DFT results

| Crystal | Symmetry | Case | Functional | Remark | Surface energy per unit area [J/m^2] | measured |
|---|---|---|---|---|---|---|
| AlInAsSb | P3m1 | (112̄0) slab, 10.8 Å slab | r2SCAN meta-GGA | - | 0.5 | - |
| Pt-Cu-Sn compound PtCuSn₂ | Pnnm | (010) slab, 10.7 Å slab | MACE-MPA-0 (machine-learned potential) | - | 0.7 | - |
| Ca3Cu2O4Cl2 | I4/mmm | (101) surface, 3.8 Å film | SevenNet-l3i5 (machine-learned potential) | - | 0.7 | - |
| face-centered cubic Pd | - | (111) slab, 13.4 Å slab | DFT (PBE) | - | 1.4 | Pd (fcc, Fm-3m): mean surface energy 2.1 J/m² |
| indium aluminum gallium nitride (In₃Al₂GaN₆) | Cm | (010) slab, 5.0 Å slab | MACE-MPA-0 (machine-learned potential) | - | 1.5 | - |
| scandium indium nitride (ScInN₂) | R3̄m | (101̄0) slab, 3.8 Å slab | PET-OMat-S (machine-learned potential) | - | 1.5 | - |
| ZrTi2 | P-6m2 | (11-20) surface, 7.0 Å film | DFT (PBEsol) | - | 2.1 | - |
| La2Sb | I4/mmm | (100) surface, 4.7 Å film | DFT (PBE) | - | 0.8 | - |
| wurtzite InAs | P63mc | (11-20) surface, 8.5 Å film | DFT-LDA | - | 0.6 | InAs (F-43m): surface energy 0.43 J/m² (single crystal, (110) face, indentation) |
| zinc titanium molybdenum oxide (ZnTiMoO₆) | Cm | (010) slab, 7.3 Å slab | DFT-LDA | - | 0.8 | - |
| yttrium oxide (Y₂O₃) | R3̄c | (0001) slab, 7.5 Å slab | PET-OMAD-S+D3(BJ) (machine-learned potential) | - | 1.8 | Y2O3 (cubic, Ia-3): mean surface energy 1.66 J/m² (surface enthalpy) |
| TiWRu2 | P4/mmm | (110) surface, 10.4 Å film | DFT-LDA | doubtful: it includes the strain energy of another functional's geometry | 2.9 | - |
| V-Mo compound VMo₄ | Fmmm | (010) slab, 6.7 Å slab | DFT (PBE) | - | 2.9 | - |
| fluorite-type CuAl₂ | - | (110) slab, 8.1 Å slab | rev-vdW-DF2 | doubtful: it includes the strain energy of another functional's geometry | 1.4 | - |
| Ge₂N₂O | Cmc2₁ | (110) slab, 9.8 Å slab | DFT-LDA | doubtful: it includes the strain energy of another functional's geometry | 1.5 | - |
| Nb₂AsP | Imm2 | (100) slab, 8.4 Å slab | PW91 | doubtful: it includes the strain energy of another functional's geometry | 2.4 | - |